Simulation summary

According to r2SCAN meta-GGA, Li3SbSe2S2 [Fmm2] has a formation energy per atom of -0.95 eV atom⁻¹.
According to r2SCAN meta-GGA, Mo₂W₂Nb₃Ta [I4mm] has a volume per atom of 16.7 Å^3/atom.
At the r2SCAN meta-GGA level, TiHf₅S₆ [P6̄2m] (+1% biaxial strain in the (0001) plane) shows a (0001) out-of-plane strain of -0.641 %.
At the DFT (PBEsol) level, WCdN₂ [P6₃mc] shows a formation energy per atom of -0.23 eV atom⁻¹.
At the r2SCAN meta-GGA level, TiW3 [Fm-3m] shows a D(E) averaged from about 0.2 eV below to about 0.2 eV above EF of 0.781 states/eV per atom, a ⟨vF⟩ of 5.838 10⁵ m/s, a G_Hill of 92.07 GPa, a modulus of elasticity (Hill average) of 247.3 GPa, a second-order elastic constant C11 of 398.5 GPa and a second-order elastic constant C12 of 194.3 GPa.
According to r2SCAN meta-GGA, Cu₂Te₂Se [R3̄m] has a K0 of 68 GPa.
According to r2SCAN+D3(BJ), Cu₆S₂Se [I4/mmm] (remark: doubtful: it includes the strain energy of another functional's geometry) has a formation energy per atom of -0.11 eV atom⁻¹.
According to DFT-LDA, ruthenium aluminide [P4/mmm] has a D(E) averaged from about 0.2 eV below to about 0.2 eV above EF of 0.758 states/eV per atom, a ⟨vF⟩ of 5.741 10⁵ m/s, a direction-averaged Drude plasma frequency of 7.981 eV, an intraband plasma frequency ωp (E ∥ ab) of 7.957 eV, a free-carrier plasma energy in the c direction of 8.029 eV and a product of resistivity and electron mean free path, averaged over directions of 5.516 10⁻¹⁶ Ω m².
At the DFT (PBEsol) level, 2H delafossite copper gallium oxide shows a second-order elastic constant C33 of 497.7 GPa, a second-order elastic constant C44 of 30.22 GPa, a Voigt-Reuss-Hill Poisson ratio ν_VRH of 0.336, a longitudinal wave velocity of the polycrystalline aggregate of 6.321 km/s, a shear sound speed (polycrystalline) of 3.145 km/s and a Debye temperature (elastic) of 473.3 K.
At the DFT (PBEsol) level, GaAuZr [F4̄3m] shows a hole eff. mass (directional harmonic avg.) of 0.269 mₑ, a G_Hill of 52.78 GPa, a modulus of elasticity (Hill average) of 139.6 GPa, a second-order elastic constant C11 of 181.1 GPa and a second-order elastic constant C12 of 106.1 GPa.
According to DFT (PBEsol), BaNa₄Sb₂ [R3̄m] has an average electron effective mass of 0.10 mₑ.
At the r2SCAN+D3(BJ) level, SnSr₂I₆ [C2/m] (+1.5% biaxial strain in the (001) plane) shows a d_max from I to its first coordination shell of 3.297 angstrom and a (001) out-of-plane strain of -1.162 %.
At the PET-OMat-S (machine-learned potential) level, ScCdAgSe₃ [Cm] shows a K0 of 46 GPa.
According to rev-vdW-DF2, AuCu₂AsSe₄ [I4̄2m] has a computed Eg of 0.00 eV.
According to TASK, nickel metasilicate [R3̄] (-1.5% uniaxial strain along [0001]) has a maximum atom-resolved spin moment of 1.690 μB.
According to r2SCAN meta-GGA, Ta₂CaK₂O₇ [I4/mmm] has a D_calc of 5.795 g/cc, an average nearest-neighbour interatomic distance of 2.135 angstrom, a cell parameter a of 3.958 angstrom, a length of lattice vector c of 21.67 angstrom and an average Ca-site bond length (12 nearest neighbors) of 2.736 angstrom.
At the PET-MAD-S 1.6 (machine-learned potential) level, Cd2SSe [I41/amd] (at 2 GPa) (remark: without LO-TO splitting) shows a highest phonon wavenumber at q = 0 (without LO–TO splitting) of 262 1/cm.
According to LDA (VWN), GaAlNi₂ [P4/mmm] (on the lattice of Pd2AlGa) has a D(E) averaged from about 0.2 eV below to about 0.2 eV above EF of 0.513 states/eV per atom, a ⟨vF⟩ of 6.066 10⁵ m/s and a maximum atom-resolved spin moment of 0.000 μB.
According to DFT (PBEsol), Zn₄Sc₃Si₂ [P6̄2m] has a resistivity ρ at 300 K of 33.4 micro-ohm cm.
At the rev-vdW-DF2 level, Sn₂S₃Te [Pmn2₁] shows a D(E) averaged from about 0.4 eV below to about 0.4 eV above EF of 0.170 states/eV per atom.
At the PBEsol+SOC level, FeCo₂MnN [P4/mmm] shows a D(E) averaged from about 0.2 eV below to about 0.2 eV above EF of 0.985 states/eV per atom, a maximum atom-resolved spin moment of 3.025 μB and a largest absolute orbital contribution to an atom's magnetic moment of 0.078 μB.
According to HSE06 hybrid DFT, In₅As₂Sb₃ [Imm2] (-4.5% biaxial strain in the (001) plane) has a volume per atom of 30.8 Å^3/atom.
At the PET-OMAD-S (machine-learned potential) level, Ta3W4Nb [Pmm2] shows a lowest optical phonon frequency at Γ (imaginary shown as negative) of 98.42 1/cm.
At the r2SCAN meta-GGA level, Cd₄SiGeO₈ [F4̄3m] shows an εs of 10.6.